crystal & system & method & result \\
\hline
H$_{2}$O$_{2}$ on CH$_{2}$CHCH$_{2}$-precovered Ir(111) (2.9 CH$_{2}$CHCH$_{2}$/nm²) & slab cell with a surface area of 1.03 nm² & rev-vdW-DF2 & O–H bond distance in the adsorbate 1.00 Å; intramolecular O–O bond length of the adsorbed species 1.46 Å \\
CH$_{3}$CHOH on PF$_{3}$-precovered Ru(0001) (2.9 PF$_{3}$/nm²) & slab cell with a surface area of 1.02 nm² & rev-vdW-DF2 & O–H bond distance in the adsorbate 0.98 Å \\